DFT results

Q: What does r²SCAN give for an O atom (bonded to 3 Ga; 3.25 Å from the defect) at an O vacancy (charge 0; the missing O was bonded to 3 Ga; nearest metals Ga at 1.5 Å, Ga at 1.6 Å, Ga at 2.3 Å, Ga at 3.4 Å and Ga at 3.4 Å) in amorphous gallium zinc oxide with an atomic Ga:Zn ratio of 5:1 (remark: not checked against measurements; a learned potential made the glass; with the core hole its sign may differ)?
A: The initial-state chemical shift of the O 1s binding energy from its mean in the defect-free film is -0.68 eV and the O 1s binding energy shift in the initial-state approximation, relative to the same atom without the defect is -0.10 eV.

Task: estimate the harmonic transition-state theory on optB88-vdW//rev-vdW-DF2 result for the surface step SiH₄* + I* → SiH₃* + HI* on the Si-terminated NbSi₂(101̄2) surface carrying 5.2 preadsorbed I per nm² (simulation cell of 1.53 nm² in the surface plane) (remark: the same calculation in rev-vdW-DF2 missed its lab check on clean surfaces' barriers; the layer rearranges into a higher form than its reference, and a lower one may exist; an adsorbed state may be short-lived; the barrier may be too high, as the path starts above the reactants' lowest state).
Answer: common logarithm of the rate constant of the back reaction in s⁻¹ per site, at 300 °C and unit coverages -3.0

Task: estimate the DD-PBE0 on HSE06 geometries result for the (Hᵢ–Al_{Ti}) defect complex in rutile TiO₂ (charge +1, spin 1/2, about C1 symmetry, nucleus: O with 3 Ti at 1.90 to 2.12 Å, 2.73 Å from the atom with the most spin).
Answer: Fermi contact hyperfine coupling a_iso of ¹⁷O -5.09 MHz, electron–nuclear dipolar coupling constant T for ¹⁷O (A∥ = A_iso + 2T) -6.07 MHz and ∫(ρ↑ − ρ↓) dV over the atom's Voronoi cell 0.035 electrons

Q: What does RPBE on r2SCAN geometries give for vacancy-mediated lanthanum diffusion in WC [P6̄m2] (W-site species + V_W pair, chemical-potential range cut off by elemental precipitation or spontaneous vacancies, stability against other compounds not imposed) (remark: the same calculation in r2SCAN missed its lab check; may not be converged with the cell's size; diffusion in real samples may be far faster)?
A: The Q with thermal equilibrium vacancies (W-rich limit) is 8.48 eV and the Q with thermal equilibrium vacancies (C-rich limit) is 8.08 eV.

Q: What does r2SCAN+rVV10//rev-vdW-DF2 give for the reaction SiH4* → SiH3* + H* on Si-terminated NiSi2(111) precovered with 5.2 CH2CHCH2 per nm² (1.15 nm² cell) (remark: the same calculation in rev-vdW-DF2 missed its lab check on clean surfaces' barriers; the layer has a lower arrangement that the search missed; the surface itself rearranges; the search may have missed a lower arrangement of the layer)?
A: The ETS − E(gas-phase reactant) is 1.15 eV.

Q: What does HSE06 give for Sb on Ga's site in zinc-blende GaSb [F-43m] (net spin 0 μB at charge +2 and 1 μB at charge +1) (remark: from an extrapolated curve; such barriers missed their lab check, and real ones can be far lower)?
A: The height of the crossing point above the initial-state minimum in the configuration coordinate diagram, electron capture at q = +2 is 0.37 eV.

Q: What does RPBE//rev-vdW-DF2 give for the reaction HfCp2Cl2(g) + 22/7 SiH2I2(g) → HfSi(s) + 10/7 CpH(g) + SiI4(g) + 10/7 C2H4(g) + 8/7 SiI2(g) + 2 HCl(g) (remark: this method missed its lab check, putting depositions too far uphill)?
A: The reaction energy (electronic) is 4.21 eV, the Gibbs reaction energy at 200 °C, all gases at 1 bar each is 2.32 eV, the Gibbs reaction energy at 300 °C, all gases at 1 bar each is 1.91 eV and the Gibbs reaction energy at 400 °C, all gases at 1 bar each is 1.51 eV.

Task: estimate the HSE06 result for the (Sc_{Hf}–C_{O}) defect complex in monoclinic HfO₂ [P2₁/c] (charge 0, spin 1/2, on the O site with 3 Hf at a mean 2.08 Å, about C1 symmetry, nucleus: O with 1 C at 1.39 Å, 1 Sc at 2.11 Å and 2 Hf at 2.23 to 2.73 Å, 1.39 Å from the atom with the most spin).
Answer: Fermi contact hyperfine coupling a_iso of ¹⁷O -13.4 MHz, electron–nuclear dipolar coupling constant T for ¹⁷O (A∥ = A_iso + 2T) -18.5 MHz, ¹⁷O quadrupolar coupling constant CQ -8.06 MHz, η 0.48, ∫(ρ↑ − ρ↓) dV over the atom's Voronoi cell 0.111 electrons and s contribution to the site's PAW-sphere spin magnetisation 0.002 electrons

Task: estimate the r²SCAN result for an O atom (bonded to 1 In, 1 Ga and 1 Zn at 1.89 to 2.12 Å) in amorphous oxide with a metal composition of In:Ga:Zn = 2:1:3 (defect-free, melt-quenched sample 7) (remark: such values missed their lab check; a learned potential made the glass).
Answer: ¹⁷O NMR quadrupolar coupling parameter C_Q 5.87 MHz and quadrupole asymmetry parameter η 0.61

Task: estimate the DD-RSH-CAM result for Ta on La's site in rhombohedral LaAlO3 [R-3c] (remark: spin-orbit coupling matters here, and is left out; less sure for a partly filled d or f shell; r2SCAN misplaces the host's 4f levels; the host's gap may be too wide).
Answer: trap level Et − Ev (2+/+) 4.10 eV, trap depth Ec − Et (2+/+) 2.32 eV, trap level Et − Ev (+/0) 4.78 eV, trap depth Ec − Et (+/0) 1.64 eV, trap level Et − Ev (0/-) 6.02 eV and trap depth Ec − Et (0/-) 0.40 eV

Q: What does HSE06 give for the (Zr_{Al}–Y_{Al}) defect complex in α-Al₂O₃ (lowest-energy configuration for each charge state) (remark: the supercell may bias an open shell's anisotropy; not checked against measurements)?
A: The strain derivative of the defect formation energy, dE_f/dε, for biaxial tension in the (001) plane, q = -1, EF at the VBM is -822 meV/%, the dE_f/dε for uniaxial stress ∥ [100] (ε > 0 in tension, q = -1, EF = E_VBM, min. over orientations) is -329 meV/% and the maximum strain derivative of the defect formation energy over orientations, uniaxial tension along [100], charge state -1, Fermi level at the VBM is -265 meV/%.

Q: What does rev-vdW-DF2 give for the band of the O-H stretch of OH bonded to Si (one mode per cell) at the reacting site after the step Si-O-H* + HfCl4 → Si-O-HfCl3* + HCl (earlier: SiCl4 binds at O-H and loses Cl as HCl, then H2O replaces the grafted group's Cl with OH, releasing HCl (three times)) on α-cristobalite SiO₂(101) slab bearing 4.9 single silanols (≡Si-OH) per square nanometer of surface (lateral cell size 1.6 nm²) (remark: such values missed their lab check in r2SCAN+rVV10; the product may have lower forms)?
A: The harmonic wavenumber is 3734 1/cm.

Q: What does r²SCAN give for CdS [F4̄3m] ([100] tensile deformation with full transverse and shear relaxation)?
A: The transverse strain ε⊥ orthogonal to [010] and the load under an applied tensile strain of 1% is -0.4 %, the transverse strain ε⊥ orthogonal to [010] and the load under an applied tensile strain of 2.5% is -1.1 %, the transverse strain ε⊥ orthogonal to [010] and the load under an applied tensile strain of 5% is -2.1 %, the transverse strain ε⊥ orthogonal to [010] and the load under an applied tensile strain of 7.5% is -3.1 %, the transverse strain ε⊥ orthogonal to [010] and the load under an applied tensile strain of 10% is -4.1 % and the transverse strain ε⊥ orthogonal to [010] and the load under an applied tensile strain of 12.5% is -5.0 %.

Task: estimate the HSE06 on r2SCAN geometries result for an In atom (neighbours O at 2.14, 2.16, 2.16, 2.21, 2.34 and 2.39 Å; nearest metal Zn at 3.07 Å; 2.65 Å from the defect) at interstitial H (charge +1; as a hydroxyl; nearest metals In at 2.5 Å, In at 2.6 Å, In at 2.6 Å, In at 2.7 Å and Ga at 2.8 Å) in amorphous oxide with a metal composition of In:Ga:Zn = 4:1:1 (remark: such values missed their lab check, which had only other elements; a learned potential made the glass).
Answer: ¹¹⁵In NMR quadrupolar coupling parameter C_Q 254 MHz and quadrupole asymmetry parameter η 0.51

Task: estimate the harmonic transition-state theory on r2SCAN+rVV10//rev-vdW-DF2 result for the reaction Al(hfac)* → Al* + hfac* on Al/Cu-terminated θ-CuAl2(101) (hfac: hexafluoroacetylacetonate) (remark: the same calculation in rev-vdW-DF2 missed its lab check on barriers; a much lower path may exist).
Answer: lg(k_fwd/s⁻¹) at 200 °C -0.9, lg(k_fwd/s⁻¹) at 300 °C 1.7 and lg(k_fwd/s⁻¹) at 400 °C 3.5

Task: estimate the PBEsol ΔSCF on r2SCAN+rVV10 geometries result for an F atom (in a molecule with no bond to the surface; bonded to H; accepting 2 H bonds from O, donating an H bond to O) of intact adsorbed HF on amorphous InGaZnO₄ with 6.9 OH groups/nm² (θ = 0.86 nm⁻²) (remark: not checked against measurements; one small patch, and a learned potential made the glass; the surface is metastable, as it has a lower form; at best metastable, as a reacted form is lower; a bond of the surface opens).
Answer: ΔBE(F 1s) vs. F bonded to H in HF(g) -4.88 eV